DFT results

formula	symmetry	system	functional	remark	result
amorphous In-Ga-Zn-O (In:Ga:Zn = 2:1:1)	-	In atom (bonded to 6 O; to 5 O without the defect; 3.79 Å from the defect) at an O vacancy (charge +2; the missing O was bonded to 2 In and 1 Ga; nearest metals In at 2.3 Å, Ga at 2.4 Å, In at 2.4 Å, In at 2.7 Å and Ga at 3.5 Å)	LAK on r²SCAN geometries	such values missed their lab check, which had only other elements; a learned potential made the glass; includes a lasting rearrangement of the glass	¹¹⁵In nuclear quadrupole coupling constant (C_Q) 180 MHz
the reaction Ir(cod)(Cp)* → Ir(cod)* + (Cp)* on Ir(211)	-	cod: 1,5-cyclooctadiene	r²SCAN+rVV10//rev-vdW-DF2	the same calculation in rev-vdW-DF2 missed its lab check; the path may rise further; only an estimate, as no saddle converged	reaction barrier measured from the adsorbed reactant 0.64 eV; Ea,app (from the gas-phase reactant) -1.98 eV
Ti₂CN	I4₁/amd	H bound to the C vacancy	RPBE on rescaled r²SCAN geometries	not checked against measurements; the lone vacancy reconstructs, with one N atom moved from its own site to a site of C	log10 of the vacancy concentration per host atom required to trap 50% of the H at 100 °C -28.7; log10 of the vacancy concentration per host atom required to trap 50% of the H at 400 °C -16.0; log10 of the vacancy concentration per host atom required to trap 50% of the H at 800 °C -10.1
polar Pca2₁ phase of HfO₂ with 6.25 cat.% Lu and compensating vacancies on 1.56% of O sites	-	stress-free, one Hf₃₀Lu₂O₆₃ SQS, monodomain, 1 = long axis, 3 = polarization direction with fluorite as the nonpolar reference	r²SCAN	not checked against measurements	stiffness matrix element C11 372 GPa; stiffness matrix element C22 400 GPa; stiffness matrix element C33 400 GPa; stiffness matrix element C23 131 GPa; stiffness matrix element C13 111 GPa; stiffness matrix element C12 145 GPa